Task: estimate the r2SCAN+D3(BJ) result for InAlS3 in Cmc21 (remark: doubtful).
Answer: harmonic mean of the directional hole effective masses 0.914 mₑ

Task: estimate the MACE-MPA-0 (machine-learned potential) result for GaAl5P4As2 in Cm.
Answer: polycrystalline transverse sound velocity 3.674 km s⁻¹ and θD from elastic constants 439.2 K

Task: estimate the PBEsol result for Mn3Au4 in I4/mmm (remark: not the ground state).
Answer: bulk modulus B0 130 GPa

Task: estimate the r2SCAN result for a hydrogen-for-oxygen substitution (next to 2 Si) in Bi2Si3O9 in P63/m (1 in every 18 substituted).
Answer: energy of substitution 7.12 eV

Task: estimate the TASK result for a 2D form of RhTeBr in C2/m (2-layer).
Answer: calculated min. direct gap 1.315 eV

Task: estimate the HISS result for a (0 1 0) slab of HgTlCl3 in Pnma (t_film = 4.3 Å).
Answer: electron affinity 3.36 eV

Q: What does BEEF-vdW give for a slab cut parallel to the (100) plane of Zn6Ir3Mg2 (approximately 9 Å thick, indexed in the ordered unit cell, with Cd on the outermost Mg sites)?
A: The near-Fermi-level density of states (DOS, window half-width ≈ 0.2 eV) is 0.452 states/eV per atom.

Q: What does MS0 give for ZnNiCaSr in R3m (remark: doubtful: it includes the strain energy of another functional's geometry)?
A: The ΔEf is -0.13 eV per atom.

Q: What does r2SCAN give for Zn8V in I4/mmm?
A: The calculated band gap is 0.00 eV.

Q: What does r2SCAN+D3(BJ)-ATM give for TiK3Cl6 in R-3?
A: The calculated band gap is 0.76 eV.

Q: What does PBEsol+D3(BJ) give for a sheet of Sn3Se2S4?
A: The ΔEf is -0.40 eV per atom.

Q: What does r2SCAN give for P substituting for As in MgPd7Sb2As2 in C2/m (1 in 8)?
A: The energy of substitution is -0.26 eV.

Task: estimate the HSE06 result for CuMgBa in P4/nmm.
Answer: calculated band gap 0.00 eV

Q: What does PBEsol give for a (0 0 1) slab of TaHfSi in I4/mmm (t_film = 7.2 Å)?
A: The near-Fermi-level density of states (DOS, window half-width ≈ 0.2 eV) is 0.592 states/eV per atom.

Q: What does GAM give for AgRuSc2C in P4/mmm?
A: The near-Fermi-level density of states (DOS, window half-width ≈ 0.4 eV) is 0.562 states/eV per atom.

Task: estimate the N12 result for Co2RhSc3Ge3 in Amm2.
Answer: near-Fermi-level density of states (DOS, window half-width ≈ 0.2 eV) 0.546 states/eV per atom